Calculated properties

formula; symmetry; system; functional; remark; result; lab value
MgTiIrGa; F-43m; -; HLE16; -; electron effective mass 1.80 electron masses; -
Bi8Te3; R-3m; biaxial ε_∥ = -1.5%, (0001) plane; GFN1-xTB (tight binding); -; "energy relative to the unstrained cell 2.987 meV/atom; mean in-plane stress, positive in tension -0.985 GPa"; -
xenon; Im-3m; -; DFT-LDA; -; theoretical band gap 5.82 eV; Xe (solid, Fm-3m): band gap = 9.32 eV (4.2 K, exciton absorption series limit)
K2LiBi; Cmcm; -; DFT (r2SCAN); -; elastic Debye temperature 158.9 K; -
Cr5Co; Cmmm; -; DFT (PBEsol); doubtful; formation energy 0.07 eV per atom; -
Mg4Pt2GaSn; P-6m2; -; r2SCAN-L; -; density of states within about 0.2 eV of the Fermi level 0.176 states/eV per atom; -
Ta4Ga3Al; Pmm2; -; PBEsol+SOC; -; theoretical band gap 0.00 eV; -
TaSn2Se6; C2/m; -; DFT (PBEsol); doubtful: it includes the strain energy of another functional's geometry; formation energy -0.42 eV per atom; -
Ba2SrRuO6; Fm-3m; -; DFT (PBEsol); -; formation energy -2.22 eV per atom; -
La2FeSn; Pnma; -; DFT (r2SCAN); doubtful: it includes the strain energy of another functional's geometry; formation energy -0.30 eV per atom; -
Sr2Pt4Si3; I-4m2; -; DFT (PBEsol); -; theoretical band gap 0.00 eV; -
ordered In0.8Al0.1Ga0.1P0.6Sb0.4; C2; [100], [010] shear strain component = +3%; HSE03+SOC; -; theoretical smallest direct gap 0.344 eV; -
Mo3IrPtAl3; P3; P3 ordering, 58% unlike pairs; mBEEF; doubtful: it includes the strain energy of another functional's geometry; energy relative to the R3 order -4.398 meV/atom; -
HfNb2WC3; R3m; at 6 GPa; PET-OMat-S (machine-learned potential); -; volume 12.4 Å³ per atom; -
Sc4AgNi2Cd; R-3m; -; DFT (PBEsol); -; "density of states within about 0.2 eV of the Fermi level 0.748 states/eV per atom; shear modulus (Hill average) 30.28 GPa; Young's modulus (Hill average) 82.48 GPa; elastic constant C11 142.2 GPa; elastic constant C12 80.91 GPa; elastic constant C13 76.75 GPa"; -
La5Nb2O12; C2/m; -; optPBE-vdW; doubtful: it includes the strain energy of another functional's geometry; formation energy -3.52 eV per atom; -
NaBe2Zn2P3; C2/m; R-3m ordering, 67% unlike pairs; PBE0-1/3; -; "onset of strong absorption (10 per μm) 3.538 eV; reflectance at 589 nm 22.85 %; refractive index at 589 nm 2.831; extinction coefficient at 589 nm 0.000; refractive index at 193 nm 3.778; extinction coefficient at 193 nm 2.999"; -
Nb5Ni2; I4/mmm; using the Nb5Pd2 cell parameters; HSEsol; -; density of states within about 0.2 eV of the Fermi level 0.854 states/eV per atom; -
Ca2PbO3; P-3m1; -; v2-sregTM; -; hole mass (harmonic mean over directions) 0.696 m_e; -
Mo2WSnS8; Amm2; -; HSE06+D3(BJ); doubtful: it includes the strain energy of another functional's geometry; formation energy -0.55 eV per atom; -
chalcopyrite cadmium germanium arsenide; I-42d; biaxial ε_∥ = +1.5%, (110) plane; DFT (PBEsol); -; volume 25.5 Å³ per atom; -
dimanganese nitride; Pnnm; biaxial ε_∥ = +2%, (001) plane; WC; -; "density of states within about 0.2 eV of the Fermi level 0.617 states/eV per atom; spin polarisation near the Fermi level -17.51 %; largest spin moment on one atom 2.293 μB"; unstrained Mn2N (ξ-Fe2N type, Pbcn): ordered moment = 1.4 μB (for Mn, 230 K, neutron diffraction)
NaAcPb2S4; Cccm; -; r2SCANh; doubtful: it includes the strain energy of another functional's geometry; energy relative to the I4/mmm order 18.11 meV/atom; -
TiSHCl; R3m; on the lattice of ZrSHCl; HSE06+D3(BJ); -; theoretical band gap 1.85 eV; -